Calculations on the hexagonal magnesium stannide (10-10) surface (#189) (9.7 Å film) with PET-MAD-S 1.6 (machine-learned potential) yield a surface energy σ of 0.57 J/m².
Calculations on the (11-20) surface of K2Be2AsP (P-6m2) (5.7 Å film) with PET-MAD-S 1.6 (machine-learned potential) yield a surface energy σ of 0.63 J/m².
Calculations on the orthorhombic TiNbSi2 (010) surface (#71) (6.7 Å film) with rev-vdW-DF2 (remark: doubtful: it includes the strain energy of another functional's geometry) yield a surface energy σ of 1.58 J/m².
Calculations on the (001) surface of InBi (P4/nmm) (10.0 Å film) with GGA-PBE yield a surface energy σ of 0.19 J/m².
Calculations on the β-cobalt (110) surface (7.3 Å film) with SevenNet-0 (machine-learned potential) yield a surface energy σ of 2.33 J/m². As measured, Co (Fm-3m) has a mean surface energy of 1.95 J/m² (solid-vapour, near melting point).
Calculations on the rock-salt zirconium nitride (001) surface (#225) (13.7 Å film) with PET-OMat-S (machine-learned potential) yield a surface energy σ of 1.16 J/m².
Calculations on the monoclinic MgHg2Zn3O6 (100) surface (#5) (5.1 Å film) with GGA-PBE (remark: doubtful: it includes the strain energy of another functional's geometry) yield a surface energy σ of 0.55 J/m².
With PBE+D3, we obtain for the zinc-blende aluminum arsenide (110) surface (#216) (14.1 Å film) (remark: doubtful: it includes the strain energy of another functional's geometry) a surface energy σ of 0.95 J/m².